arsenic triiodide (AsI3) (#148), Ge_{As}; the study of a defect (r2SCAN+rVV10, along one configuration coordinate); RT width of the acceptor PL band: 0.33 eV; Huang-Rhys factor of the defect: 22.1